Simulation summary

DFT (PBEsol) run on orthorhombic GeSi₂ (Imma), -0.5% [010] uniaxial strain finished: V/N = 21 Å3/atom
DFT-LDA run on trigonal ordered In₀.₂₅Ga₀.₇₅Sb₀.₇₅As₀.₂₅ (P3m1) finished: V/N = 28 Å3/atom